Cu(C3H4O3N)2·2H2O (space group No. 2); r2SCAN+rVV10; electron DOS effective mass: 13 m₀; conduction-band effective DOS at 300 K: 1.1e+21 cm⁻³; separation between the lowest conduction band and the next one of the same spin: 1.09 eV; exchange splitting between the conduction band minima of the two spin channels: 1.14 eV; hole effective mass: 21 m₀; hole DOS effective mass: 9.0 m₀